Task: estimate the transition-state theory on r2SCAN+rVV10 (no better than guessing on published processes) result for the initial uptake of HfCl4 after the inhibitor butyltrihydroxysilane (100 Pa; a full layer wherever it stays) on W(110) (clean) vs. a-SiO$_2$ (4.1 OH nm⁻²) (precursor at 10 Pa) (remark: this method missed its lab check on sticking probabilities; first steps on ideal surfaces, not a film's selectivity; one patch of a glass that a learned potential made; the limits are for a further step that takes 1 s or no time; the slab has a lower form; this approach missed its lab check on selectivity; uptake on SiO2 may be too high; uptake on W(110) is rough).
Answer: lower limit of log10 of the uptake-rate ratio W(110)/SiO$_2$ at 150 °C -41.8, lower limit of log10 of the uptake-rate ratio W(110)/SiO$_2$ at 250 °C -34.8, lower limit of log10 of the uptake-rate ratio W(110)/SiO$_2$ at 350 °C -30.1, upper limit of the common logarithm of the uptake rate on W(110) divided by that on SiO$_2$, 150 °C -24.1, upper limit of the common logarithm of the uptake rate on W(110) divided by that on SiO$_2$, 250 °C -20.5 and upper limit of the common logarithm of the uptake rate on W(110) divided by that on SiO$_2$, 350 °C -18.0